Simulation summary

pair of neutral Na and W atoms in vacuum, zero of energy at infinitely separated atoms, lowest electronic state obtained by scalar-relativistic Hartree-Fock (remark: not checked against measurements) -> E_int at R = 0.25 Å 7765.0 eV, E_int at R = 0.3 Å 4953.3 eV, E_int at R = 0.35 Å 3291.3 eV, E_int at R = 0.4 Å 2281.1 eV, E_int at R = 0.45 Å 1630.8 eV, E_int at R = 0.5 Å 1186.9 eV
gaseous ZrClBr2, name: dibromochlorozirconium by ωB97X-D3(BJ) -> ω_harm (mode 1 of 6, numbered by increasing wavenumber) 50 cm⁻¹, ω_harm (mode 2 of 6, numbered by increasing wavenumber) 60 cm⁻¹, ω_harm (mode 3 of 6, numbered by increasing wavenumber) 76 cm⁻¹, ω_harm (mode 4 of 6, numbered by increasing wavenumber) 257 cm⁻¹, ω_harm (mode 5 of 6, numbered by increasing wavenumber) 335 cm⁻¹, ω_harm (mode 6 of 6, numbered by increasing wavenumber) 421 cm⁻¹
gaseous GeBr2I⁺, singlet, cation of: dibromoiodogermyl radical by ωB97X-D3(BJ) -> Hirshfeld charge on Ge 0.48 e, partial charge per Br atom (Hirshfeld) 0.13 e, Hirshfeld charge on I 0.26 e
the reaction CCCCC* → CCCC* + C* on Si-terminated tetragonal MoSi2(112) by rev-vdW-DF2 (remark: this method missed its lab check; the surface itself rearranges) -> activation barrier relative to the adsorbed reactant 1.92 eV
N interstitial at the Σ3 (112)[1-10] symmetric tilt grain boundary in CsCl-type RuAl, Γ = 1/0.87 atoms/nm² by RPBE (remark: not checked against measurements) -> minimum segregation energy over all sites, referenced to an interstitial site in bulk RuAl (negative = attractive) -0.96 eV
gas-phase reaction HfEt(OMe)3 → HfH(OMe)3 + C2H4 by ωB97M(2)//PBE0-D3(BJ) (remark: not checked against measurements) -> enthalpy of activation, ΔH‡, at T = 298 K for one step 150.9 kJ mol⁻¹
amorphous HfO2 and amorphous SiO2 between TiN(001) electrodes with 1.7 more O per nm², mean line of the regular Si atoms 3 to 5.5 Å from the metal in the amorphous SiO2 in a stack by r2SCAN ΔSCF (remark: one small model of the interface; the oxide's binding energies are probably too high) -> binding energy of the silicon 2p core level from the Fermi energy, calibrated using one experimental line 103.44 eV
excess chlorine atom in a-Ta4N5, in one cell, at the highest saddle of the easiest endless path, with nearby atoms Ta 2.47, N 2.53, N 2.55, Ta 2.55, N 2.58, Ta 2.60, Ta 2.78, N 2.81, Ta 2.81, Ta 2.96 Å away, without zero-point energy by DFT (r2SCAN) (remark: not checked against measurements; a most stable site has a host atom moved to another place, and a lower one may have been missed; an unconverged hop may be higher; for H in metallic glasses such barriers are mostly above the measured ones; a learned potential made the glass) -> energy barrier to diffusion E_diff 3.43 eV
splitting of Al(CH3)I2* into AlI2* and CH3* on the Al3Ta(110) surface with aluminum as the outermost layer by RPBE//rev-vdW-DF2 (remark: this method puts whole depositions too far uphill) -> energy change of the surface reaction, each species adsorbed on its own 0.35 eV
aqueous half-reaction [MoO2Cl2(H2O)2] + e⁻ ⇌ [MoOCl2(OH)2(H2O)]⁻ by ωB97M-V/C-PCM//B3LYP-D4 with no outer waters and a literature proton hydration energy (remark: the same calculation in ωB97M-V/SMD missed its lab check) -> standard redox potential (vs. SHE) 0.63 V
hydroxylated monoclinic HfO2(-111) with terminal and bridging OH densities of 2.3 and 2.3 nm⁻² respectively, band of the bend of OH bonded to two Hf (the 2nd highest in wavenumber of 4 such; one mode per cell) at the reacting site after the step O-H* + WF6 → O-WF5* + HF, 1.3 nm² surface cell by r2SCAN+rVV10 (remark: such values missed their lab check in r2SCAN+rVV10; the product may have lower forms) -> band position (harmonic approximation) 900 cm⁻¹, harmonic freq. (deuterated, H → D) 663 cm⁻¹
crystalline InGaZnO4 (R3m) at a substitutional Ti doping level of 3.1×10²¹/cm³ (In-site fraction 25%), non-SOC calculation, crystal with distinct Ga and Zn layers, ordered array of charge-neutral dopants, undoped lattice constants from r2SCAN by HSE06 on r2SCAN geometries (remark: not checked against measurements) -> spin magnetic moment per dopant atom 1 μ_B, atom-resolved magnetic moment M(Ti) 0.89 μ_B, spin magnetic moment on the atoms coordinating Ti -0.03 μ_B
dissociative ionization of gaseous Fe(PF3)2 by electron impact to give Fe(PF3) + PF3⁺ + 2 e⁻ by PBE0-D3(BJ)//ωB97X-D3(BJ) (remark: not checked against measurements; a ground state's spin is unsure) -> reaction threshold energy from thermochemistry at 0 K 12.22 eV
amorphous SiO2 with 4.1 OH per nm², reaction O-H* + MoO2Cl2 → O-MoO2Cl* + HCl at a full inhibitor layer of butanoic acid (bound by nPrCOOH + OH* → C4H7O2* + H2O; 3.4 per nm²), 1.45 nm² cell by r2SCAN+rVV10 (remark: an unconfirmed saddle; one patch of a glass that a learned potential made; the slab has a lower form) -> q_Bader of the reacting O atom at the transition state -1.45 e, q_Bader of the reacting H atom at the transition state 0.48 e, q_Bader of the reacting Mo atom at the transition state 2.58 e, q_Bader of the reacting Cl atom at the transition state -0.48 e
near-interfacial Si-site C in the SiO2/4H-SiC(1-100) system, 4H-SiC side of interface 1, depth 2.8 Å, site with 4 C neighbors by DFT (r2SCAN) (remark: one site in one model; shallow levels aren't counted) -> stable charge state across the 4H-SiC band gap 0.00 e
an isolated pair of neutral Be and Cl atoms, lowest electronic state found, relative to the separate atoms by scalar-relativistic LDA (remark: not checked against measurements) -> E_int at R = 0.7 Å 82.22 eV, E_int at R = 0.8 Å 54.61 eV, E_int at R = 0.9 Å 35.01 eV, E_int at R = 1 Å 20.84 eV, E_int at R = 1.1 Å 11.08 eV, E_int at R = 1.2 Å 4.632 eV
a single Ir adatom on bare InP(110), including any reaction with the surface by HSE06+D3(BJ)//r2SCAN+rVV10 (remark: the same calculation in r2SCAN+rVV10 missed its lab check; an atom lies within the surface; it reacts with the surface, and a lower structure may well be missing) -> energy released on adsorbing a free atom from vacuum (positive if exothermic) 4.87 eV
a 3-atom Ag cluster on θ-TaN(0001), with a full layer of NH in the places of the next N, unreacted with the surface by RPBE (remark: the same calculation in r2SCAN+rVV10 missed its lab check; an idealized termination) -> energy of the heaped or upright form less the flat-lying form 0.29 eV
glassy InGaZnO4, O atom (bonded to 2 Ga and 1 Zn; 2.94 Å from the defect) at interstitial H (charge +1; as a hydroxyl; nearest metals In at 2.4 Å, In at 2.6 Å, Ga at 2.9 Å, In at 3.0 Å and Ga at 3.1 Å) by DFT (r2SCAN) (remark: not checked against measurements; a learned potential made the glass; without the cell's charged background, about 0.2 eV higher per unit of positive charge; with the core hole its sign may differ) -> O 1s binding energy shift without final-state effects, relative to the O average in the defect-free film 0.51 eV, initial-state chemical shift of the O 1s XPS binding energy from the same atom's defect-free value 0.07 eV
GaH3 + NH3 dissociation channel of the isolated GaH3(NH3) molecule by B2GP-PLYP-D3(BJ)//ωB97X-D3(BJ) (remark: not checked against measurements) -> bond dissociation energy D_0 0.83 eV
gas-phase reaction CdBr → Cd + Br by ωB97M-V//PBE0-D3(BJ) -> BDE_298 147.1 kJ mol⁻¹, ΔrG (298 K, 1 bar) 124 kJ mol⁻¹, ΔrG (500 K, 1 bar) 108 kJ mol⁻¹, ΔrG (700 K, 1 bar) 92 kJ mol⁻¹
polar orthorhombic (Pca21) ZrO2 with Gd on 6.25% of the cation sites, Ti on 3.12% of the cation sites and compensating vacancies on 1.56% of the O sites, stress-free, one quasi-random Zr29Gd2TiO63 cell by hybrid DFT (HSE06) (remark: not checked against measurements; 4f levels left out) -> calculated bandgap energy (counting any defect levels) 4.55 eV
diamond cubic Si in Fd-3m, Au on Si's site next to In on Si's site, net spin 1 μB at charge -1 and 0 μB at charge -2 by DD-r2SCAN (remark: such barriers missed their lab check, and real ones can be far lower) -> classical barrier for electron capture at charge state -1 (configuration-coordinate diagram) 0.01 eV, Marcus barrier for electron capture in charge state -1 0.01 eV, ΔEb for h⁺ capture (Marcus), initial charge state -2 1.87 eV
pair of neutral Cl and Sb atoms in vacuum, sign convention: + for a positive Sb end, state: lowest found by scalar-relativistic r2SCAN -> dipole at 0.25 Å internuclear separation 3.45 D, dipole at 0.3 Å internuclear separation 4.64 D, dipole at 0.35 Å internuclear separation -3.87 D, dipole at 0.4 Å internuclear separation -3.45 D, dipole at 0.45 Å internuclear separation -3.01 D, dipole at 0.5 Å internuclear separation -3.41 D
zinc-blende SiC (3C, F-43m) containing 7.6×10²⁰ Al atoms/cm³ in place of 1.56% of the Si atoms, periodic dopants in charge state q = 0, undoped lattice parameters from r2SCAN, w/o SOC by LAK on r2SCAN geometries (remark: not checked against measurements) -> VBM shift upon doping, with host-core alignment 0.073 eV, fraction of spectral weight preserved at the valence band edge 90 %, atom-projected weight of Al at the valence band edge EV 1.9 %, ΔEC on doping (host-core aligned) 0.038 eV, spectral weight PKm(k) of the conduction band edge state 100 %, fraction of the conduction band edge state on aluminum 0.7 %
CHCCHCCCHCHO adsorbed on Ru(10-11) by optB88-vdW//rev-vdW-DF2 (remark: the same calculation in rev-vdW-DF2 missed its lab check on binding energies) -> harmonic free energy of adsorption at 10 Pa and 200 °C -5.53 eV, harmonic free energy of adsorption at 10 Pa and 300 °C -5.17 eV, harmonic free energy of adsorption at 10 Pa and 400 °C -4.82 eV
elementary step CH3CHC(O)CCHCHC* + * → CH3CC(O)CCHCHC* + H* on Ir(111) by rev-vdW-DF2 (remark: this method missed its lab check) -> activation barrier relative to the adsorbed reactant 0.51 eV
Li2PdSb in F-43m, r2SCAN structure by r2SCAN + Boltzmann transport with a constant relaxation time (remark: this method missed its lab check on Hall coefficients for a constant mean free path) -> ordinary Hall coefficient R0 in the weak-field limit at 295 K (negative for electron-like carriers) 2.22 ×10⁻¹⁰ m³/C
elementary step SiBr2N(CH3)2* → SiBrN(CH3)2* + Br* on the Si-terminated (210) surface of TiSi (cell with b < c < a) by optB88-vdW//rev-vdW-DF2 (remark: the same calculation in rev-vdW-DF2 missed its lab check) -> activation barrier relative to the adsorbed reactant 0.00 eV
reaction SiHF2* → SiHF* + F* on Ru/Si-terminated CsCl-type RuSi(110) by r2SCAN+rVV10//rev-vdW-DF2 (remark: not checked against measurements) -> energy change of the surface reaction, each species adsorbed on its own 1.16 eV
monoclinic intermetallic NbRh in P2/m, crystal structure from r2SCAN, cell edges b, a, c in order of increasing length by r2SCAN+SOC + Boltzmann transport with a constant mean free path (remark: the same calculation in r2SCAN missed its lab check; the lattice has imaginary phonons at 295 K in one or more functionals) -> apparent charge-carrier density from the modulus of the mean Hall constant at 295 K 10.3 ×10²² cm⁻³, 295 K Hall mobility per nm of MFP 0.767 cm²/(V s)
gas-phase oxidative addition of HCl to Rh(Me-amd)(CO)2 to give RhH(Me-amd)Cl(CO)2, Me-amd: N,N'-dimethylacetamidinate by PW6B95-D3(BJ)//ωB97X-D3(BJ) (remark: the same calculation in ωB97M-V missed its lab check on activation energies) -> enthalpy of the singlet transition state relative to the separated reactants at 298 K 69.7 kJ mol⁻¹